Calculated properties

formula	space group	case	functional	remark	formation energy [eV]
Al2Ga2PAs3	Pm	neutral Al-on-As antisite (site 1 of 3), 32-atom cell, from the pure elements	LDA	doubtful: it includes the strain energy of another functional's geometry	2.9